First-principles data

* reaction of H2PO4⁻(aq) with the low-k SiOCH model cluster Si(OSiH3)(CH3)2-OSiH3 that cleaves the Si–O bond, 3 further explicit waters, etchant at 1 mol/L, associative path: r²SCAN-D4/SMD//B3LYP-D4 (remark: this method missed its lab check; no saddle was found, so a constrained structure stands in for it; in ωB97M-V/SMD it lies below a neighboring minimum, so is no barrier from that side) Gibbs energy of the first transition state relative to the separated reactants (Si-O forms, 25 °C) 66.8 kJ/mol